crystal	symmetry	method	result
Ga2Nb2Y	I4/mmm	r2SCAN	unscreened free-electron (Drude) plasma energy 5.05 eV; lowest principal unscreened plasma frequency 4.28 eV; lowest-energy plasmon 15.97 eV; solar absorptance of an opaque sample 45 %; fraction of daylight transmitted by a 10-nm-thick film 23 %; spectral width of the hyperbolic regime 0.00 eV
Zn3Hf	R-3m	r2SCAN	unscreened free-electron (Drude) plasma energy 3.92 eV; lowest principal unscreened plasma frequency 3.85 eV; lowest-energy plasmon 14.38 eV; localized surface plasmon resonance quality factor −ε1/ε2 at 633 nm 0.15; solar absorptance of an opaque sample 40 %; fraction of daylight transmitted by a 10-nm-thick film 28 %
InPd6Sr2Sb	C2/m	r2SCAN	unscreened free-electron (Drude) plasma energy 3.02 eV; lowest principal unscreened plasma frequency 2.53 eV; lowest-energy plasmon 8.92 eV; solar absorptance of an opaque sample 45 %; fraction of daylight transmitted by a 10-nm-thick film 27 %; spectral width of the hyperbolic regime 0.00 eV
Al6PtSi2	P-62m	r2SCAN	unscreened free-electron (Drude) plasma energy 5.51 eV; lowest principal unscreened plasma frequency 4.42 eV; lowest-energy plasmon 17.77 eV; solar absorptance of an opaque sample 33 %; fraction of daylight transmitted by a 10-nm-thick film 7 %; spectral width of the hyperbolic regime 0.00 eV